Calculated properties

Nb3VSe10 (space group Pm) was studied in HSE06+D3(BJ), where its computed bandgap energy equals 0.34 eV.
Within evGW0@r²SCAN, pyrochlore lanthanum stannate is found to have a computed bandgap energy of 4.89 eV. In experiments on it, the band gap is 4.3 eV (pyrochlore).